Crystal  Space group  Functional  Heat of formation [eV/atom]
HfPtTe4  P2/m  DFT (LDA)  -0.4